SiHI2 adsorbed on Ru/Si-terminated CsCl-type RuSi(110) precovered with 2.1 tmm per nm², 0.97 nm² cell, tmm: trimethylenemethane by rev-vdW-DF2 → shortest bond from adsorbate Si to surface Ru 2.32 Å, shortest bond from adsorbate I to surface Ru 2.78 Å, longest I-Si bond length within the adsorbate 2.69 Å, Si-H bond length within the adsorbate 1.50 Å